First-principles data

Compound & Symmetry & System & Theory & Remark & Result \\
\hline
PtAl & - & (001) film, about 10 Å thick, with Ga for the outermost Al & WC & - & N(E) within ~0.2 eV of E$_{F}$ 0.279 states/eV per atom \\
Os2 Si2 Th1 & I4/mmm & (1 0 0) surface, 4.2 Å thick film & r²SCAN & - & N(E) within ~0.2 eV of E$_{F}$ 0.811 states/eV per atom \\
Ta1 W1 & Cmmm & (0 1 0) surface, 9.1 Å thick film & PBE & - & N(E) within ~0.2 eV of E$_{F}$ 0.780 states/eV per atom \\
Nb1 S4 Sn1 & P2/m & freestanding sheet, layer count 2 & PBE & - & N(E) within ~0.2 eV of E$_{F}$ 0.420 states/eV per atom \\
Co1 Cr1 & - & (110)-oriented slab, slab thickness ca. 9 Å, Miller indices {100} referred to the underlying cubic lattice & PBE & - & N(E) within ~0.2 eV of E$_{F}$ 1.286 states/eV per atom \\
Fe3 Mn1 & P$\bar{6}$m2 & (11$\bar{2}$0) surface, 4.9 Å thick film & LDA & doubtful & N(E) within ~0.2 eV of E$_{F}$ 1.863 states/eV per atom \\
Pd & Fd$\bar{3}$m & (0 0 1) surface, 4.8 Å thick film & r²SCAN & - & N(E) within ~0.2 eV of E$_{F}$ 1.764 states/eV per atom \\
Ag2 Al1 Mg1 & Fm$\bar{3}$m & (1 1 0) surface, 4.6 Å thick film & rev-vdW-DF2 & - & N(E) within ~0.2 eV of E$_{F}$ 0.292 states/eV per atom \\
L12 ZrIr3 & Pm-3m & (111) surface, 13.8 Å film & rev-vdW-DF2 & - & N(E) within ~0.2 eV of E$_{F}$ 0.964 states/eV per atom \\
HfSn & - & (11-20) film, about 8 Å thick, with Li for the outermost Hf & LDA & - & N(E) within ~0.2 eV of E$_{F}$ 0.669 states/eV per atom \\
Ge1 Ni2 Y2 & - & (100)-oriented slab, ~8 Å thick, indexed on the ordered crystal's axes, outermost Ni replaced by Co & PBEsol & doubtful & N(E) within ~0.2 eV of E$_{F}$ 0.948 states/eV per atom \\
bcc Ta & - & - & PBEsol & - & N(E) within ~0.2 eV of E$_{F}$ 1.305 states/eV per atom; avg. Fermi velocity v$_{F}$ 6.148 10⁵ m/s \\
C1 N2 Ti3 & Immm & (0 0 1) surface, 13.6 Å thick film & WC & - & N(E) within ~0.2 eV of E$_{F}$ 0.391 states/eV per atom \\
Co1 Ni1 W2 & Pmmm & (1 1 0) surface, 10.9 Å thick film & revPBE & - & N(E) within ~0.2 eV of E$_{F}$ 0.935 states/eV per atom \\
Ba1 S3 Ta1 & P6$_{3}$/mmc & - & PBE & - & N(E) within ~0.2 eV of E$_{F}$ 0.263 states/eV per atom \\
gamma TiAl & - & (1 1 0) surface, 6.0 Å thick film & PBE & - & N(E) within ~0.2 eV of E$_{F}$ 1.272 states/eV per atom \\
P2 Pd2 Sr1 & I4/mmm & (1 0 0) surface, 4.2 Å thick film & r²SCAN & doubtful & N(E) within ~0.2 eV of E$_{F}$ 0.270 states/eV per atom \\
MoAlB MAB phase & Cmcm & - & r2SCAN+rVV10 & - & N(E) within ~0.2 eV of E$_{F}$ 0.208 states/eV per atom \\
Ag1 Cu1 Sn1 & - & (001)-oriented slab, roughly 13 angstroms thick & PBEsol & doubtful & N(E) within ~0.2 eV of E$_{F}$ 0.348 states/eV per atom \\
MnAs & Pnma & (001) surface, 6.0 Å film & AM05 & - & N(E) within ~0.2 eV of E$_{F}$ 0.803 states/eV per atom; spin polarization around the Fermi energy -28.44 %; maximum spin magnetic moment on a single atom 2.831 μ_B \\
Nb2 Pd1 S6 & C2/m & freestanding sheet, layer count 2 & r²SCAN & - & N(E) within ~0.2 eV of E$_{F}$ 0.148 states/eV per atom \\
Ti2AgIn & P4mm & (110) surface, 9.3 Å film & RPBE & - & N(E) within ~0.2 eV of E$_{F}$ 1.192 states/eV per atom \\
Hf1 Si2 Ti1 & Pmn2$_{1}$ & - & vdW-DF-cx & - & N(E) within ~0.2 eV of E$_{F}$ 0.264 states/eV per atom \\
2H-LaBr$_{2}$ & P6$_{3}$/mmc & freestanding sheet, layer count 4 & r2SCAN+D3(BJ) & - & N(E) within ~0.2 eV of E$_{F}$ 1.448 states/eV per atom \\
Co5 Fe2 & C2/m & (1 0 0) surface, 12.2 Å thick film & PBE & - & N(E) within ~0.2 eV of E$_{F}$ 0.917 states/eV per atom; spin polarization around the Fermi energy -60.86 %; maximum spin magnetic moment on a single atom 2.824 μ_B \\
C1 Ga2 O1 & P3m1 & (11$\bar{2}$0) surface, 5.0 Å thick film & PBE+D3(BJ) & doubtful & N(E) within ~0.2 eV of E$_{F}$ 0.177 states/eV per atom \\
Hf1 Mo1 N2 & P$\bar{6}$m2 & (11$\bar{2}$0) surface, 4.5 Å thick film & PBEsol & - & N(E) within ~0.2 eV of E$_{F}$ 0.586 states/eV per atom \\
Si2 Zr1 & Fddd & - & PBEsol & - & N(E) within ~0.2 eV of E$_{F}$ 0.335 states/eV per atom \\
TiH2 & - & (101) film, about 8 Å thick, with F for the outermost H & LDA (VWN) & - & N(E) within ~0.2 eV of E$_{F}$ 0.528 states/eV per atom \\
face-centered cubic Cd & - & (0 0 1) surface, 6.8 Å thick film & revPBE+D3(BJ) & doubtful & N(E) within ~0.2 eV of E$_{F}$ 0.455 states/eV per atom \\
Co4 Fe2 Ni1 & - & (100)-oriented slab, ~10 Å thick, indexed on the ordered crystal's axes, outermost Co replaced by Pt & r²SCAN & - & N(E) within ~0.2 eV of E$_{F}$ 0.785 states/eV per atom; spin polarization around the Fermi energy -65.27 %; maximum spin magnetic moment on a single atom 3.071 μ_B \\
O4 Sn1 W1 & Cmmm & (1 0 0) surface, 3.4 Å thick film & RPBE & - & N(E) within ~0.2 eV of E$_{F}$ 0.736 states/eV per atom \\